Simulation summary

Within DFT (r2SCAN), InPtHo [#189] is found to have a formation enthalpy of -1.15 eV atom⁻¹. Zn<sub>2</sub>Ag<sub>5</sub>Sr<sub>4</sub> [#10] was studied in DFT (r2SCAN), where its formation enthalpy equals -0.23 eV atom⁻¹. Sr2IrSi [R3m] was studied in r²SCAN+rVV10, where its formation enthalpy equals -0.58 eV atom⁻¹. Within DFT (r2SCAN), AuPt<sub>4</sub>Y<sub>2</sub>Ge<sub>3</sub> [#115] is found to have a formation enthalpy of -0.85 eV atom⁻¹.